Computed values

* TaC [Fm-3m], H_i diffusion, H2 pressure of 1 bar, dilute-solution approximation, neglecting tunneling and compound formation: PBEsol + harmonic transition-state theory on rescaled r2SCAN geometries and vibrations (remark: not checked against measurements) log10 of the permeability in atoms/(m s) (100 °C) -11.9, log10 of the permeability in atoms/(m s) (400 °C) 2.0, log10 of the permeability in atoms/(m s) (800 °C) 8.5
* IrAl [Pm-3m], F_i diffusion, F2 pressure of 1 bar, dilute limit assumed, compound phases excluded: r2SCAN + harmonic transition-state theory (remark: not checked against measurements; the real crystal is probably full of vacancies, unlike this ideal one) log10 of the permeability in atoms/(m s) (100 °C) -15.2, log10 of the permeability in atoms/(m s) (400 °C) -0.3, log10 of the permeability in atoms/(m s) (800 °C) 6.6
* RuSi [Pm-3m], Cl migration by the interstitial mechanism, under 1 bar each of HCl and H2, as if the solution stayed dilute and no compound formed: PBEsol + harmonic transition-state theory on rescaled r2SCAN geometries and vibrations (remark: not checked against measurements; the small cell strains the interstitial, raising its energy; the small cell strains the saddle, raising its energy) log10 of the permeability in atoms/(m s) (100 °C) -117.3, log10 of the permeability in atoms/(m s) (400 °C) -57.4, log10 of the permeability in atoms/(m s) (800 °C) -29.5
* RuAl [Pm-3m], C_i diffusion, CH4 and H2 partial pressures of 1 bar each, dilute-solution approximation, compound formation neglected: r2SCAN + harmonic transition-state theory (remark: not checked against measurements) log10 of the permeability in atoms/(m s) (100 °C) -24.0, log10 of the permeability in atoms/(m s) (400 °C) -0.8, log10 of the permeability in atoms/(m s) (800 °C) 10.2
* HfN [Fm-3m], F_i diffusion, F2 pressure of 1 bar, dilute limit assumed, compound phases excluded: r2SCAN + harmonic transition-state theory (remark: not checked against measurements) log10 of the permeability in atoms/(m s) (100 °C) -8.5, log10 of the permeability in atoms/(m s) (400 °C) 3.3, log10 of the permeability in atoms/(m s) (800 °C) 8.8
* Cu [Fm-3m], P_i diffusion, PH3 and H2 partial pressures of 1 bar each, dilute-solution approximation, compound formation neglected: r2SCAN + harmonic transition-state theory (remark: not checked against measurements) log10 of the permeability in atoms/(m s) (100 °C) -16.3, log10 of the permeability in atoms/(m s) (400 °C) 1.5, log10 of the permeability in atoms/(m s) (800 °C) 9.9
* PtAl2 [Fm-3m], F migration by the interstitial mechanism, under 1 bar each of HF and H2, as if the solution stayed dilute and no compound formed: r2SCAN+rVV10 + harmonic transition-state theory on rescaled r2SCAN geometries and vibrations (remark: not checked against measurements; a lower, broken-up form of the interstitial isn't counted; one hop wasn't confirmed by a DFT saddle, so a barrier may be higher; in at least one functional the barrier is too small to resolve) log10 of the permeability in atoms/(m s) (100 °C) 2.3, log10 of the permeability in atoms/(m s) (400 °C) 9.3, log10 of the permeability in atoms/(m s) (800 °C) 12.6
* Rh [Fm-3m], I_i diffusion, kick-out path with I replacing Rh, in 1 bar HI + 1 bar H2, treated as a dilute solid solution with no compound precipitation: PBEsol + harmonic transition-state theory on rescaled r2SCAN geometries and vibrations (remark: not checked against measurements; the small cell strains the interstitial, raising its energy; the small cell strains the saddle, raising its energy; one saddle of the network is mostly a move of host atoms, with an assumed prefactor; the barrier differs much at the rougher settings that chose the path) log10 of the permeability in atoms/(m s) (100 °C) -111.1, log10 of the permeability in atoms/(m s) (400 °C) -53.8, log10 of the permeability in atoms/(m s) (800 °C) -27.1
* Ta [Im-3m], F migration by the interstitial mechanism, under 1 bar of F2, as if the solution stayed dilute and no compound formed: RPBE + harmonic transition-state theory on rescaled r2SCAN geometries and vibrations (remark: not checked against measurements; beyond the dilute limit, so only a formal value) log10 of the permeability in atoms/(m s) (100 °C) 25.7, log10 of the permeability in atoms/(m s) (400 °C) 22.3, log10 of the permeability in atoms/(m s) (800 °C) 20.7
* RhAl [Pm-3m], C migration by the interstitial mechanism, under 1 bar each of CH4 and H2, as if the solution stayed dilute and no compound formed: r2SCAN + harmonic transition-state theory (remark: not checked against measurements) log10 of the permeability in atoms/(m s) (100 °C) -51.5, log10 of the permeability in atoms/(m s) (400 °C) -16.1, log10 of the permeability in atoms/(m s) (800 °C) 0.5
* Mo3Al [Pm-3n], F_i diffusion, F2 pressure of 1 bar, dilute limit assumed, compound phases excluded: PBEsol + harmonic transition-state theory on rescaled r2SCAN geometries and vibrations (remark: not checked against measurements) log10 of the permeability in atoms/(m s) (100 °C) -3.7, log10 of the permeability in atoms/(m s) (400 °C) 5.9, log10 of the permeability in atoms/(m s) (800 °C) 10.5
* W [Im-3m], H migration by the interstitial mechanism, no tunneling, under 1 bar of H2, as if the solution stayed dilute and no compound formed: PBEsol + harmonic transition-state theory on rescaled r2SCAN geometries and vibrations (remark: the same calculation in r2SCAN missed its lab check on activation energies) log10 of the permeability in atoms/(m s) (100 °C) 4.7, log10 of the permeability in atoms/(m s) (400 °C) 11.1, log10 of the permeability in atoms/(m s) (800 °C) 14.1
* NiAl [Pm-3m], N migration by the interstitial mechanism, under 1 bar of N2, as if the solution stayed dilute and no compound formed: PBEsol + harmonic transition-state theory on rescaled r2SCAN geometries and vibrations (remark: not checked against measurements) log10 of the permeability in atoms/(m s) (100 °C) -5.5, log10 of the permeability in atoms/(m s) (400 °C) 5.0, log10 of the permeability in atoms/(m s) (800 °C) 9.9
* Co [P63/mmc], B_i diffusion, FM order, maximum over all directions, reached in the (001) plane, B2H6/H2 atmosphere with 1 bar of each gas, extrapolated from the dilute limit with compound formation suppressed: RPBE + harmonic transition-state theory (remark: this method missed its lab check on diffusivities; beyond the dilute limit, so only a formal value) log10 of the permeability in atoms/(m s) (400 °C) 17.5, log10 of the permeability in atoms/(m s) (800 °C) 21.6
* Ru2Al3 [I4/mmm], F migration by the interstitial mechanism, in the fastest direction, within the (001) plane, under 1 bar of F2, as if the solution stayed dilute and no compound formed: r2SCAN+rVV10 + harmonic transition-state theory on rescaled r2SCAN geometries and vibrations (remark: not checked against measurements; the barrier differs much at the rougher settings that chose the path; beyond the dilute limit, so only a formal value) log10 of the permeability in atoms/(m s) (100 °C) 14.1, log10 of the permeability in atoms/(m s) (400 °C) 15.8, log10 of the permeability in atoms/(m s) (800 °C) 16.7
* Ti [P63/mmc], O migration by the interstitial mechanism, in the fastest direction, nearly isotropic, under 1 bar each of H2O and H2, as if the solution stayed dilute and no compound formed: r2SCAN + harmonic transition-state theory (remark: this method missed its lab check on diffusivities; beyond the dilute limit, so only a formal value) log10 of the permeability in atoms/(m s) (100 °C) 40.8, log10 of the permeability in atoms/(m s) (400 °C) 31.8, log10 of the permeability in atoms/(m s) (800 °C) 27.8